Calculated properties

titanium manganese germanide (Ti2Mn3Ge) [R-3m] was studied in r2SCAN, where its magnetic moment equals 0.18 μB per atom.
Within r2SCAN+U+rVV10, Cs2WBr2Cl4 [I4/mmm] is found to have a magnetic moment of 0.00 μB per atom.